- monoclinic hafnium tantalum carbide (HfTa$_{3}$C$_{4}$) (C2/m, no. 12): r²SCAN volume 11 Å^3/atom
- tetragonal Ge$_{5}$SiN$_{8}$ (I-4, no. 82), -1.5% equibiaxial strain in (001): MACE-MPA-0+D3(BJ) (machine-learned potential) ΔE vs. the undeformed cell 3.907 meV atom⁻¹, average in-plane stress (tensile positive) -3.646 GPa
- trigonal tantalum niobium titanium carbide (Ta$_{3}$Nb$_{4}$TiC$_{4}$) (P3m1, no. 156): GGA-PBE (remark: doubtful: it includes the strain energy of another functional's geometry) heat of formation -0.6 eV per atom
- In2AlSbAs2 (P3m1): PET-OMAD-S (machine-learned potential) bulk modulus K 51 GPa
- spinel LiV$_{2}$O$_{4}$: DFT-LDA D(E) averaged from about 0.4 eV below to about 0.4 eV above E$_{F}$ 0.718 states/eV per atom, spin polarization near the Fermi level 50.38 %, maximum site-projected spin moment 0.855 μ_B
- tetragonal strontium manganese sulfide (Sr$_{2}$MnS$_{4}$) (I4/mmm, no. 139), +2.4% equibiaxial strain in (001): PET-OMat-S (machine-learned potential) volume 24 Å^3/atom
- cubic PdAu intermetallic (Fd-3m, no. 227): LAK (remark: doubtful: it includes the strain energy of another functional's geometry) ΔE relative to the R-3m configuration -1.398 meV atom⁻¹
- BiTiBaNaO₆ (F4̄3m, cubic): GGA-PBE bulk modulus K 133 GPa